Computed values

ScGaAl2O6 (P-3m1) | MACE-MPA-0 (machine-learned potential) | bulk modulus: 193 GPa
trigonal Ge2SbGaS5 (P3m1) | rev-vdW-DF2 (remark: doubtful: the gap is so narrow that the bands may be inverted) | hole mass (harmonic mean over directions): 0.466 m_e
trigonal V4CN3 (P3m1) | optB88-vdW | density of states within about 0.2 eV of the Fermi level: 0.770 states/eV per atom
orthorhombic ordered NbW0.5Mo0.5O4 (Cmm2) | TPSS (remark: doubtful: it includes the strain energy of another functional's geometry) | formation energy: -2.14 eV/atom
orthorhombic Cu2CsCl3 (Cmcm) | SevenNet-0+D3(BJ) (machine-learned potential) (remark: doubtful: it relaxed to a cell whose proportions differ from the given one's by over 8%) | formation energy: -1.06 eV/atom
monoclinic CsSbSe2 (P2/c) | DFT-PBE | theoretical smallest direct gap: 1.483 eV
monoclinic AlCo (C2/m) | DFT-PBE | magnetic moment: 0.15 μB/atom
HfSSe, nanosheet, in-plane εxx = εyy = +1.5% | DFT-PBE | electron affinity: 4.90 eV
rhombohedral Sn3Mg2O5 (R3m) | DFT-PBE | volume: 16.5 Å³/atom
BaPd2Sb2 (P4/mmm) | DFT-r2SCAN | volume: 25.9 Å³/atom
soda niter (NaNO3) | DFT-r2SCAN | lattice constant a: 5.066 Å | lattice constant c: 16.25 Å | density: 2.345 g/cm³ | mean distance to the nearest neighbour: 1.480 Å | shortest distance from Na to its first shell of neighbours: 2.365 Å | longest distance from Na to its first shell of neighbours: 2.365 Å [observed: a = 5.07, c = 16.829 Å (soda niter (calcite type), 298 K, X-ray diffraction), density 2.257 g/cm³ (given as specific gravity)]
cubic CoFe3 (Pm-3m) | DFT-PBE | volume: 11.8 Å³/atom
trigonal WTaS2Se2 (P3m1), +1.5% biaxial strain parallel to (0001) | DFT-PBEsol | density of states within about 0.4 eV of the Fermi level: 0.340 states/eV per atom
B1 HfC | DFT-PBE | bulk modulus: 239 GPa [observed: bulk modulus 241 GPa (298 K)]
hexagonal Ir6ReV (P-6m2), +1.5% biaxial strain parallel to (10-10) | PET-OMat-S (machine-learned potential) | volume: 14.6 Å³/atom
monoclinic ordered Sn0.5Si0.5O2 (P2_1) | rigid-ion Morse (force field) (remark: doubtful: it relaxed to a cell whose proportions differ from the given one's by over 8%) | shear modulus (Hill average): 30.16 GPa | Young's modulus (Hill average): 62.69 GPa | Poisson's ratio (Hill average): 0.039 | longitudinal speed of sound in a polycrystal: 3.955 km/s | transverse speed of sound in a polycrystal: 2.739 km/s | elastic Debye temperature: 363.6 K